First-principles data

Compound & Symmetry & System & Method & Result \\
\hline
In4N2PAs & P3m1 & - & r2SCAN+SOC & density of electronic states g(E) within roughly 0.2 eV on either side of the Fermi level 0.083 states/eV per atom \\
Ti2ZnN MAX phase & - & +2% isotropic strain within the (0001) plane & PET-MAD-S 1.6 (machine-learned potential) & lowest optical phonon frequency at Γ (imaginary shown as negative) 83.08 cm-1 \\